[B2GP-PLYP-D3(BJ)//ωB97X-D3(BJ)] gas-phase dissociative electron attachment e⁻ + FeCpH(CO)2 → FeCpH(CO)⁻ + CO (remark: not checked against measurements; spin-contaminated): reaction threshold energy from thermochemistry at 0 K = 1.09 eV
[r2SCAN + T-matrix and Boltzmann transport] gallium phosphide, Y substitutional on Ga, neutral defects at 1e20 cm⁻³ (remark: this method missed its lab check): κ_lat at room temperature with the defects modeled as pure mass disorder = 90.3 W/m·K, κ_lat at room temperature with the defect modeled as a pure force-constant perturbation = 34.3 W/m·K
[LAK on r2SCAN geometries] amorphous InGaZnO4 generated with a cooling rate of 3 K/ps, Ga atom (bonded to 5 O; 3.98 Å from the defect) at interstitial H (charge -1; as H on metal; nearest metals In at 1.8 Å, Ga at 1.9 Å, Ga at 2.5 Å, Ga at 2.8 Å and In at 3.8 Å) (remark: such values missed their lab check; a learned potential made the glass; usually not the lowest form at this charge; includes a lasting rearrangement of the glass): ⁷¹Ga C_Q = -21.2 MHz
[RPBE//rev-vdW-DF2] dissociation of adsorbed C2H4 into 2 adsorbed CH2 on W(110) (remark: not checked against measurements): reaction energy E_rxn, non-interacting separate adsorbates = -0.34 eV
[transition-state theory on ωB97M-V//r2SCAN+rVV10 with a CCSD(T) cluster correction] low-cristobalite SiO2(101) with 4.9 single silanol groups per square nanometre, reaction O-H* + B2H6 → O-B2H5* + H2 (first ligand exchange), 1.63 nm² supercell (remark: r2SCAN+rVV10 missed its lab check on barriers; a lower path may exist; other bonds change too): log10 k (s⁻¹) for barrier crossing from the adsorbed state, 300 °C = 2.3, log10 k (s⁻¹) for barrier crossing from the adsorbed state, 400 °C = 3.7
[optB88-vdW//rev-vdW-DF2] niobium disilicide (10-10) (P6422), outer planes as cut: Nb2/Si/Si2/Nb at depths of 0.0/0.8/1.4/2.1 Å (remark: not checked against measurements): WF = 3.91 eV [measured: NbSi2 (P6222): work function = 4.2 eV]
[rev-vdW-DF2] BO/Ir(211) (remark: this method missed its lab check): ΔEf (vs. BH3(g), H2O(g), H2(g)) = -2.65 eV
[LAK ΔSCF on r2SCAN geometries] TiN(001)/amorphous Al2O3/TiN(001), Al atom (bonded to 5 O at 1.76 to 2.13 Å; 4.0 Å into the amorphous Al2O3 from the electrode's outer plane) in a stack (remark: atoms' shifts narrowly missed their lab check; one small model of the interface; the stack has a lower, rebuilt form; the shift's zero is unsure by a few tenths of an eV; the frozen core made Al's shifts 12% off in test molecules): Al 2p binding energy shift relative to the average in amorphous Al2O3 at 3 to 5.5 Å from the metal = -0.09 eV
[B3LYP-D4/C-PCM with no outer waters] [Si(C9H6NO)(OH)3] species in an aqueous medium, trigonal bipyramidal, singlet, ligand bound by 1 phenolic O and 1 ring N; ligand, in any protonation state: 8-hydroxyquinolinate: length of the O–H bond to the most positive H atom = 0.969 angstrom, ZPE = 460.7 kJ mol⁻¹, number of atoms coordinated to Si = 5
[r2SCAN+rVV10] H-covered 4H-SiC(0001), reaction SiCl2(g) + H* → SiHCl2* (insertion in a surface bond) at a surface Si atom, 0.98 nm² cell: interatomic distance of the newly created Si-Si bond in the reaction product = 2.46 angstrom, interatomic distance of the newly created Si-H bond in the reaction product = 1.47 angstrom
[transition-state theory on r2SCAN+rVV10] individual Au adatom on the (2×1) reconstruction of Si(100) with all dimer atoms singly Cl-terminated (remark: this method missed its lab check on barriers; it lies within the top layers, so is no ordinary adatom; only a scale, as the barrier is under 3 kT): Γ_hop per path in the easiest direction at 100 °C = 5.5e+10 s⁻¹, Γ_hop per path in the easiest direction at 250 °C = 1.1e+11 s⁻¹, Γ_hop per path in the easiest direction at 400 °C = 1.7e+11 s⁻¹
[rev-vdW-DF2] MoH(NH2)Cp2 adsorbed on Mo/N-terminated β-Mo2N(001) (remark: some starts fell apart, so it may be short-lived): shortest Mo(adsorbate)–Mo(surface) bond length = 2.87 angstrom, minimum adsorbate–surface C–Mo distance = 2.32 angstrom, minimum adsorbate–surface H–Mo distance = 1.86 angstrom, minimum adsorbate–surface N–Mo distance = 2.12 angstrom, maximum Mo–C bond distance in the adsorbate = 2.60 angstrom, maximum C-C bond length within the adsorbate = 1.51 angstrom
[HSE06] defect-free In–O bond near the amorphous Al2O3/bixbyite In2O3(001) heterointerface, 0.6 Å into the bixbyite In2O3 from interface 2, total charge 0, reaction: In-O + H2 → In-H + H-O (remark: one path at one site in one model; not checked against measurements): activation energy of the forward reaction = 1.31 eV, reverse activation energy = 0.08 eV, ΔE = E_final − E_initial = 1.23 eV
[ωB97M-V//ωB97X-D3(BJ)] gas-phase reaction e + RhCl4 → RhCl3 + Cl⁺ + 2e (remark: not checked against measurements; a ground state's spin is unsure): reaction threshold energy from thermochemistry at 0 K = 14.75 eV
[PBEsol on rescaled r2SCAN geometries] copper (Fm-3m), Ru-S pair (Ru on Cu's site and S on Cu's site), supercell of 108 sites, pair distance 4.48 Å, ideal sites 4.37 Å apart, 2 shared host neighbours (remark: the same calculation in r2SCAN missed its lab check on indium's pairs in Cu and Ag): binding energy (positive for attraction) = 0.064 eV
[r2SCAN] an extra Ru atom in amorphous La2Si2O7, charge +3, Fermi level at mid-gap, mean over cells' lowest sites (remark: not checked against measurements; a learned potential made the glass; the glass settled further in some cells): solution energy with bulk ruthenium as the reference state = 3.55 eV, solution energy relative to a free Ru atom = -2.73 eV